DFT-PBEsol predicts that Mo$_{3}$Ta [P4/mmm, no. 123] has an elastic Debye temperature of 408.1 K. DFT-PBEsol predicts that CuZnCa$_{4}$O$_{6}$ [C2/m, no. 12] has an elastic Debye temperature of 542.1 K. GFN1-xTB (tight binding) gives ordered Ga$_{0.2}$Al$_{0.8}$As [I$\bar{4}$m2, no. 119] an elastic Debye temperature of 309.4 K. DFT (r2SCAN) gives Pd$_{8}$Mo$_{3}$Nb [C2/m, no. 12] an elastic Debye temperature of 397.5 K. DFT-PBEsol predicts that Rb2GaScO4 [P2/m] has an elastic Debye temperature of 454.1 K. DFT-PBEsol gives Ba$_{3}$OS$_{2}$ [P$\bar{3}$m1, no. 164] an elastic Debye temperature of 245.6 K. hybrid DFT (HSE06) predicts that Ru2CuZn [P4mm] has an elastic Debye temperature of 450.3 K. DFT-PBEsol predicts that hexagonal TiB$_{2}$ has an elastic Debye temperature of 1234 K. As measured, TiB2 (P6/mmm) has a Debye temperature of 807 K (calorimetric, low temperature, acoustic modes only convention, low-temperature heat capacity). DFT-PBEsol predicts that BeCd3STe3 [R3m] has an elastic Debye temperature of 195.4 K. DFT-PBEsol gives CsGaSbH [P3m1] an elastic Debye temperature of 203.3 K. MACE-MPA-0 (machine-learned potential) gives In$_{2}$AlCo$_{5}$ [I4/mmm, no. 139] an elastic Debye temperature of 396.0 K. DFT-PBEsol gives SrAg2Se2 [P-3m1] an elastic Debye temperature of 189.9 K. DFT-PBEsol predicts that In$_{5}$NP$_{4}$ [Imm2, no. 44] has an elastic Debye temperature of 299.5 K. HISS gives NaBHfO$_{4}$ [I$\bar{4}$, no. 82] an elastic Debye temperature of 361.5 K. SevenNet-l3i5 (machine-learned potential) gives CdPb$_{3}$Te$_{3}$S [Pmmm, no. 47] an elastic Debye temperature of 173.0 K. PET-MAD-S 1.6 (machine-learned potential) predicts that WK$_{2}$O$_{2}$F$_{4}$ [C2/m, no. 12] has an elastic Debye temperature of 247.9 K.